WSi (space group P213) by HSE12 -> D(E) averaged from about 0.2 eV below to about 0.2 eV above E_F 0.353 states/eV per atom
CuIn3Sb2Se2 (space group P-4m2) by PET-OMAD-S (machine-learned potential) -> elastic constant C44 24.81 GPa, polycrystalline Poisson's ratio ν (Hill average) 0.336, v_L (polycrystal) 3.548 km s⁻¹, v_t (polycrystal) 1.765 km s⁻¹, Debye temperature from elastic constants 192.0 K
NaFeSb2O6 (space group R3) by PET-OMat-S (machine-learned potential) (remark: not the ground state) -> min. optical phonon freq. at Γ (imag. as negative) 129.7 1/cm
Hf3SSe5 (space group P31m) by MACE-MPA-0+D3(BJ) (machine-learned potential) -> elastic constant C44 14.39 GPa, polycrystalline Poisson's ratio ν (Hill average) 0.193
C18H8N4Se2 (space group C2/m), at 1 gigapascals by HSE06+D3(BJ) -> D(E) averaged from about 0.4 eV below to about 0.4 eV above E_F 0.056 states/eV per atom
Ca6SiGeO2 (space group P4/mmm) by SevenNet-l3i5 (machine-learned potential) -> isotropic shear modulus μ (Hill approximation) 37.90 GPa, Young's modulus (Voigt–Reuss–Hill average) 96.32 GPa, elastic constant C11 120.1 GPa, elastic constant C12 44.99 GPa, elastic constant C13 44.91 GPa, elastic constant C33 119.7 GPa
Sc2RuIr (space group Fm-3m) by GW (G0W0@PBE) -> D(E) averaged from about 0.2 eV below to about 0.2 eV above E_F 0.514 states/eV per atom, avg. Fermi velocity v_F 6.838 10⁵ m/s
InSiTe3, atomically thin sheet, biaxial strain ε_∥ = -1.5% by HSEsol (remark: doubtful) -> m_h* (harmonic average over directions) 0.304 m_e
VAg3 (space group I4/mmm) by DFT-PBEsol (remark: not the ground state) -> min. optical phonon freq. at Γ (imag. as negative) 113.3 1/cm
YPd5Te (space group P4/mmm) by DFT-PBEsol -> D(E) averaged from about 0.2 eV below to about 0.2 eV above E_F 0.396 states/eV per atom
Se2S (space group C2) by GLLB-SC (remark: doubtful) -> m_h* (harmonic average over directions) 0.534 m_e
Hg2GaBi5 (space group Cm) by DFT-r2SCAN (remark: doubtful: it relaxed to a cell whose proportions differ from the given one's by over 8%) -> formation energy from the elements 0.1 eV per atom